{"formula": "dried amorphous SiO2, with strained, exposed Si and 1.4 free OH per nm²", "case": "surface O atom (bonded to 2 Si, and to Al of the adsorbate; 0.6 Å below the adsorbate-free surface's top heavy atom) beside intact adsorbed AlMe2Cl, coverage 0.69 per nm²", "xc": "HSE06 ΔSCF on r2SCAN+rVV10 geometries", "remark": "its lab check passed, but had no case like this; one small patch, and a learned potential made the glass; the surface is metastable, as it has a lower form; at best metastable, as a reacted form is lower", "O 1s binding energy (referenced to the vacuum level of the adsorbate-free surface, calibrated to one measured line) [eV]": 537.87, "O 1s core-level shift with respect to the substrate line [eV]": -0.29}